KSn2S4 [R-3m]; r2SCAN+rVV10; magnetic moment per atom: 0.00 Bohr magnetons per atom
La5AcIn2 [P4/mmm, #123]; anisotropic Eliashberg theory in PBEsol; superconducting critical temperature Tc (anisotropic Migdal–Eliashberg): 9.7 K
GaAlN2 [P3m1]; HSE06; calculated minimum direct band gap: 4.29 eV
AlB3 [R-3m]; anisotropic Eliashberg theory in PBEsol; superconducting critical temperature Tc (anisotropic Migdal–Eliashberg): 17.4 K
HfNiAs [Pnma, #62]; PBE; density ρ: 11.31 g cm⁻³; decomposition energy ΔEd (compound minus competing phases): -19 meV per atom; cohesive energy: 5.50 eV per atom; D(EF): 0.48 per eV per atom
Na7(HPO4)2(PO4) [Pc, #7]; r2SCAN, of the electrons alone, at long wavelengths; refractive index (RI): 1.470; n_max − n_min: 0.037
Rb2LiYBr6 elpasolite [Fm-3m, #225]; r2SCAN; magnetic moment per atom: 0.00 Bohr magnetons per atom
LuSeCl [Pbcn, #60], temperature: 300; Boltzmann equation in r2SCAN+D4; orientation-averaged phonon thermal conductivity at 300 K from r²SCAN Boltzmann transport calculations: 4.07 W/mK; lowest principal lattice thermal conductivity at 300 K from the phonon Boltzmann equation with r2SCAN force constants: 0.35 W/mK; max/min LTC anisotropy at 300 K (DFT-r2SCAN + BTE): 17.04; mean relative phonon linewidth at 300 K (BTE, r2SCAN): 1.8 %; fractional contribution of intermode tunnelling to κph at T = 300 K from the phonon Boltzmann equation in r2SCAN: 7 %
Hg24Pb17Se11 [P4/mmm, #123]; r2SCAN; magnetic moment per atom: 0.00 Bohr magnetons per atom
MgPt2ZnSn2 [P-4m2, #115], wavelength: 633, thickness: 10; PBEsol, from the optical spectrum; plasma frequency ωp of the free electrons: 7.10 eV
Sr4Re7O28Cl [P1, #1]; r2SCAN; static dielectric constant κ: 5.2
AlSiTe3 [P-31m]; r2SCAN; electron effective mass m*: 0.41 m₀
K2In2Al3F13 [P2/m]; r2SCAN+rVV10; magnetic moment per atom: 0.00 Bohr magnetons per atom
copper silver sulfide [Cmcm, #63]; r2SCAN; static dielectric constant κ: 12.7
KYAs2O7 [C2, #5], gap: G0W0; the Bethe-Salpeter equation (on r2SCAN's bands); lowest singlet exciton binding energy from the Bethe–Salpeter equation: 1.279 eV; energy separation from S1 to the first bright excitonic state: 0.000 meV; energy difference ΔE between the first non-dark singlet state and the lowest singlet state: 0.000 meV; total oscillator strength of the lowest bright exciton: 0.12 per nm³; oscillator strength of the first bright exciton along its strongest polarization direction: 0.3 per nm³; singlet–triplet energy gap ΔEST: 364.7 meV
HfOs [Pm-3m]; phonons alone in r2SCAN, at 300 K; electron MFP at 300 K from r²SCAN: 81.7 nm
Cs2Ga2As2O7 [Imm2, #44]; HSE06; calculated minimum direct band gap: 5.02 eV
LiInCl4 [P2/c]; r2SCAN+rVV10; magnetic moment per atom: 0.00 Bohr magnetons per atom
AgLuSe2 [P3m1, #156]; r2SCAN+rVV10; magnetic moment per atom: 0.00 Bohr magnetons per atom
Cs2Rb2MoO5 [C2, #5]; an optimally tuned hybrid (PBE-based); tuned short-range exact-exchange mixing parameter: 20.4 %; spread of the WF selected for tuning: 3.01 Å²
TeO2 [C2/c]; PBEsol, of the electrons alone; refractive index (RI): 2.189; n_max − n_min: 0.407; vs experimental value: TeO2 (paratellurite, P41212): refractive index = 2.41 (single crystal); TeO2 (tellurite, Pbca): size of the birefringence = 0.35 (single crystal, at 671 nm)
RbInTe2 [I4/mcm, #140]; HSE06; calculated minimum direct band gap: 2.16 eV
LiCaOsH6 [I-4m2, #119]; r2SCAN; volume: 9.9 Å^3/atom
RbK2Se3 [Amm2]; r2SCAN+rVV10 with independent particles and HSE06's gap, where absorption reaches 1 per μm (remark: by direct transitions alone, 2.22 eV above the indirect gap); threshold energy hν for an absorption coefficient of 1 per micron: 4.00 eV